Simulation summary

| Compound | Symmetry | Functional | Remark | Enthalpy of mixing ΔH_mix from the Amm2 end members KNaAu₂S₂ and KLiAu₂S₂ [meV atom⁻¹] |
|---|---|---|---|---|
| Au₄LiNaK₂S₄ | Imm2 | DFT (PBE) | doubtful: the cell and its end members may not have kept one structure | -2.414 |